Simulation summary

RuCl4/SiH(CH3)3 process for Ru, RuCl4(g) + 4 SiH(CH3)3(g) → Ru(s) + 4 SiCl(CH3)3(g) + 2 H2(g) by ωB97M-V with measured sublimation enthalpies (remark: this method missed its lab check) => enthalpy change of the reaction at 298 K -7.24 eV
reaction MoI4(g) → Mo(s) + 4 I(g) by ωB97M(2) with measured sublimation enthalpies (remark: the same calculation in ωB97M-V missed its lab check) => enthalpy change of the reaction at 298 K 4.85 eV
reaction Rh(EtCp)(chd)(g) + 39/2 O3(g) → Rh(s) + C6H6(g) + 7 CO2(g) + 39/2 O2(g) + 11/2 H2O(g), chd: 1,3-cyclohexadiene by ωB97M(2) with measured sublimation enthalpies (remark: the same calculation in ωB97M-V missed its lab check) => enthalpy change of the reaction at 298 K -78.41 eV
IrH(PF3)4(g) + 1/2 CH3OH(g) = Ir(s) + 4 PF3(g) + 1/2 CH4(g) + 1/2 H2O(g) by ωB97M-V with measured sublimation enthalpies (remark: this method missed its lab check) => enthalpy change of the reaction at 298 K 1.77 eV